Computed values

With harmonic transition-state theory on optB88-vdW//rev-vdW-DF2, we obtain for MoCl5* dissociation into MoCl4* and Cl* on the Si-terminated (112) surface of tetragonal MoSi2 with 5.6 preadsorbed I atoms per nm² (1.24 nm² cell) (remark: the same calculation in rev-vdW-DF2 missed its lab check on clean surfaces' barriers; the surface itself rearranges; the layer rearranges into a higher form than its reference, and a lower one may exist; the search may have missed a lower arrangement of the layer) a log10 k_fwd (s⁻¹) at 200 °C of 9.9, a log10 k_fwd (s⁻¹) at 300 °C of 10.2, a log10 k_fwd (s⁻¹) at 400 °C of 10.5 and a lg(k_rev/s⁻¹) at 300 °C, site-normalised, unit coverages of 13.1.

Calculations on an O atom (in C3H7O; bonded to C, and to Hf of the surface) of the adsorbed product of the step Ti(OiPr)4 → Ti(OiPr)3* + OiPr* on bare monoclinic HfO2(-111) (coverage 0.76 per nm²) with HSE06 ΔSCF on r2SCAN+rVV10 geometries (remark: not checked against measurements; the product may have lower forms) yield a ΔEB O 1s vs. gas-phase Ti(OiPr)4 O bonded to C and Ti of -1.03 eV.